Y5Bi4Sb (I4/m) / r2SCAN+rVV10 / mean atomic volume: 31 A^3/atom
LiAcHf2N4 (Cmcm) / DFT (r2SCAN) / distance between the nearest lithium and nitrogen atoms: 1.91 Å / distance between the nearest hafnium and nitrogen atoms: 2.15 Å / distance between the nearest actinium and nitrogen atoms: 2.57 Å
Sr2Pt4Sn3Ge (P-4m2) / DFT (r2SCAN) / DOS at the Fermi level: 0.43 per eV per atom
Ca3Ni2Si3 (Cmcm) / DFT (r2SCAN) / DOS at the Fermi level: 0.58 per eV per atom